crystal  system  experimental value  theory  remark  result
film of Ni(001) on ZrO2(110) (polar orthorhombic hafnia structure)  -  Ni on ZrO2: work of adhesion = 0.9 J/m² (liquid metal)  r2SCAN+rVV10  this method failed a lab check: a work of adhesion's change between two substrates  work of separation 2.07 J m⁻²; metal–substrate work of adhesion W_a (not exceeding 2σ_metal) 2.07 J m⁻²; Young–Dupré contact angle 107 deg
film of Ni(111) on Ru-terminated RuSi(111) (caesium chloride type)  -  -  r2SCAN+rVV10  -  interface spacing 1.96 Å
tetragonal NaMgAs(001) with a hexagonal BN(0001) overlayer  -  -  r2SCAN+rVV10 with HSE06 band edges  -  E_v(film) - E_v(substrate) -3.70 eV; E_c(film) - E_c(substrate) 0.06 eV
cubic Rb2Te(111) with a tetragonal HfO2(101) overlayer  -  -  r2SCAN+rVV10 with HSE06 band edges  -  E_v(film) - E_v(substrate) -2.92 eV; E_c(film) - E_c(substrate) 0.86 eV
VAu2 on O-terminated diamond(111)  -  -  r2SCAN with HSE06 band edges  this method failed its lab check  n-type Schottky barrier height 3.51 eV; p-type Schottky barrier height 1.78 eV
monoclinic YTaO4(001) with a tetragonal HfO2(100) overlayer  -  -  r2SCAN+rVV10 with HSE06 band edges  -  E_v(film) - E_v(substrate) 0.50 eV; E_c(film) - E_c(substrate) 1.17 eV
B0.5Si0.5O0.39N0.91 on GaN  -  -  r2SCAN  a learned potential made the glass  insulator density 2.264 g cm⁻³; ion-clamped dielectric constant of the insulator 2.944
Au2Ga on GaP(100)  -  -  r2SCAN with HSE06 band edges  this method failed its lab check  n-type Schottky barrier height 1.38 eV; p-type Schottky barrier height 0.86 eV
tetragonal TlInTe2(110) on top of tetragonal Ba2OTe(001)  -  -  r2SCAN+rVV10  -  work of separation 0.28 J m⁻²; shortest distance across the interface 3.41 Å; interfacial dipole energy 0.36 eV
AuCu on Si(100)  -  -  r2SCAN with HSE06 band edges  this method failed its lab check  n-type Schottky barrier height 0.64 eV; p-type Schottky barrier height 0.48 eV
Ag0.5Na0.5SbO3–LaGaO3 heterointerface, coherently strained to (001)-oriented Ag0.5Na0.5SbO3  -  -  a dielectric-dependent hybrid with spin–orbit coupling  this method failed a lab check: barrier for electrons  E_c(second layer) - E_c(first layer) 3.587 eV
substitutional Ti on the Ni site at the NiSi(010)/Si(001) interface  1.69×10¹⁴ per cm²  -  HSE06  another sort of site lies lower; an idealized interface; the same calculation in r2SCAN failed its lab check  electron injection barrier at the contact 0.72 eV; φ_B,p 0.43 eV
Sb substituting for As at the TiN(001)/In0.5Ga0.5As(001) interface  1.44×10¹⁴ per cm²  -  r2SCAN  the Fermi level reaches a band edge; an idealized interface; this method failed its lab check on Si and Ge  electron injection barrier at the contact -0.24 eV; φ_B,p 0.53 eV
P42/mnm IrO2(101) on P63mc CdSe(10-10)  -  -  r2SCAN+rVV10  this method failed a lab check: work of separation  work of separation 1.01 J m⁻²
α-SrBr2(001) with a cubic Si(100) overlayer  -  -  r2SCAN+rVV10 with HSE06 band edges  -  E_v(film) - E_v(substrate) 2.89 eV; E_c(film) - E_c(substrate) -1.50 eV
cubic Ge(100) with an orthorhombic SrHfO3(010) overlayer  -  the interface of SrHfO3 with Ge: valence band offset = 3.27 eV (Ge's edge is the higher)  HSE06  this method missed its lab check  E_v(film) - E_v(substrate) -3.33 eV; E_c(film) - E_c(substrate) 1.69 eV